First-principles data

crystal & case & theory & remark & result \\
\hline
M-phase (P21/c) HfO$_{2}$ ($\bar{1}$11) film with 6 layers of metal ions and vacuum on both sides & with 2 H2O taken up on each face, doped with 1 Ti for Hf per 44 Å² cell, dopants in the second cation layer & PBEsol on r2SCAN+rVV10 geometries & not checked against measurements; sensitive to the arrangement of H & Δ(E$_{vac}$,near − E$_{vac}$,far) on doping (faces near to and far from the dopants) 0.20 eV \\
Hf-doped layered hexagonal Al$_{0.75}$Sc$_{0.25}$N with charge-compensating cation vacancies (Hf on 6.25%, vacancies on 2.08% of cation sites), layers held flat & film constrained in plane to the (0001) net of the wurtzite phase, equibiaxial strain -2%, alloy modeled by one Al$_{32}$Sc$_{12}$Hf$_{3}$N$_{48}$ SQS & r2SCAN+rVV10 & not checked against measurements & relative energy (wurtzite film = 0) 318.5 meV per formula unit \\